Calculated properties

## a-InGaZnO (In:Ga:Zn = 5:1:3) with one O atom replaced by N, average over sites
r2SCAN meta-GGA results
remark: a learned potential made the glass; not checked against measurements, and a related check on crystals missed; the RPA puts such levels lower in energy
transition level below conduction band (+1/-1): 0.42 eV

## aqueous [Au(C2H3N3)(H2O)]⁺ ion, linear, singlet, ligand bound by 1 ring N, protonated at ring N; ligand, in any protonation state: 1,2,4-triazole
B3LYP-D4/C-PCM with no outer waters results
O-H bond length of the most positive H: 0.975 Å
zero-point energy: 229.2 kJ/mol
coordination number of Au: 2

## perovskite-phase SrTiO3 with Ca occupying 4 of the Sr sites in 8 formula units, one quasi-random cell, (110) film clamped to the lattice of SrRuO3, space group P1, pseudocubic axes a ≤ b
GGA-PBEsol results
remark: the same calculation in r2SCAN+rVV10 missed its lab check; the perovskite cell's tilts and polarity may come from its cation order; functionals give different space groups; for one orientation of the dopants; the cell is polar, so this may be a frozen ferroelectric's response; r2SCAN+rVV10 missed a lab check of how strain shifts anatase's soft mode; omits the quantum motion that keeps real SrTiO3 non-polar
soft-mode frequency along a: 46 cm-1
soft-mode frequency along b: 66 cm-1
soft-mode frequency along c: 46 cm-1
soft-mode share of the ionic permittivity along a: 0.54
soft-mode share of the ionic permittivity along b: 0.15
soft-mode share of the ionic permittivity along c: 0.30

## aqueous [Fe(NH2OH)(H2O)5]³⁺, octahedral, sextet, ligand bound by 1 O on N, protonated at amine N; ligand, in any protonation state: hydroxylamine
ωB97M-V/SMD//B3LYP-D4 with 12 explicit outer waters results
total intrinsic atomic orbital charge on the outer waters: 0.90 e